Simulation summary

(110)-oriented cubic Laves phase LaIr2 surface, outermost layer Ir, subsurface LaIr and, on the other side, outermost layer LaIr, subsurface Ir | DFT (r2SCAN) | average surface formation energy: 1.96 J m-2 | half the trace of the mean surface stress tensor (tensile positive): 1.5 N/m
zinc-blende SiGe, H–As defect pair (H_i–As_Si), an ordered alloy | DFT (r2SCAN) (remark: As_Si–H_i can rearrange into a lower defect) | pair binding energy ((As_Si–H_i)^{+2} from As_Si^{+1} + H_i^{+1}, positive if bound): -0.35 eV